[PBEsol on r2SCAN+rVV10 geometries] freestanding ZrO2 membrane with (011) faces and 8 cation layers, derived from the polar oIII polymorph (Pca2_1), polar axis c, with 1 × (O replaced by NH) on each face per 38 Å² cell, faces named by its polarization as cut (remark: not checked against measurements; the film left that phase as it relaxed, and what it became depends on the search): area-normalized excess energy ΔE/2A (average of both faces, relative to the crystal and free NH3 and H2O at 0 K) = 1.669 J m⁻², energy measured from bulk monoclinic (P21/c) and reservoirs of free NH3 and H2O at 0 K = 545.1 meV per cation